First-principles data

a single Nb adatom on Mo(211) / transition-state theory on PBEsol with r2SCAN+rVV10's prefactor (remark: the same calculation in r2SCAN+rVV10 missed its lab check on barriers) / site-to-site jump frequency per path along the easiest direction at 25 °C 5300 s⁻¹ / site-to-site jump frequency per path along the easiest direction at 100 °C 300000 s⁻¹ / site-to-site jump frequency per path along the easiest direction at 250 °C 2.9e+07 s⁻¹ / site-to-site jump frequency per path along the easiest direction at 400 °C 3.7e+08 s⁻¹
InP [#216], periodically ordered alloy containing 1 S_P per 8 P lattice sites, neutral In8P7S supercell, space group F-43m, uniaxial tension along [111], all other stress components relaxed / DFT (PBEsol) / tensile stress (true) at 1% extension 0.71 GPa / tensile stress (true) at 2.5% extension 1.86 GPa / tensile stress (true) at 5% extension 3.89 GPa / tensile stress (true) at 7.5% extension 5.89 GPa / tensile stress (true) at 10% extension 7.69 GPa / tensile stress (true) at 12.5% extension 9.20 GPa
borophosphosilicate glass with three B and two P to 14 Si (modelled as Si28B6P4O75), reaction Si-O + H2S → Si-SH + H-O of one molecule with one Si-O bond, at one 1.6 Å bond picked for a low product, with the attacked Si bonded to 4 O, and the leaving O to 1 B and 1 Si at an angle of 140° to the bond / r2SCAN+rVV10 (remark: the glass is a bond-switching model) / zero-point contribution to the precursor-state energy (referenced to the gas-phase molecule and pristine glass) 0.07 eV / zero-point energy (ZPE) contribution to the transition state energy, referenced to the isolated molecule and the empty glass 0.02 eV / ZPE correction to ΔE_rxn (relative to the separated gas molecule and glass) 0.16 eV
monoclinic ZrO2 [#14], substitutional selenium impurity at the oxygen site, O site surrounded by 3 Zr atoms averaging 2.09 Å away, m_tot(q = +2) = 0 μB, m_tot(q = +1) = 1 μB, q = +2 not in its ground-state configuration / HISS (remark: it has rearranged away from the named sites; one charge is never the lowest (negative U); the host also self-traps holes; such values missed their lab check) / PL band width W(0 K) for hole capture by the +1 state 0.56 eV